* rhombohedral Te [R-3]: DFT-LDA (remark: doubtful: it relaxed to a cell whose proportions differ from the given one's by over 8%) energy relative to the P3121 structure 36.61 meV/atom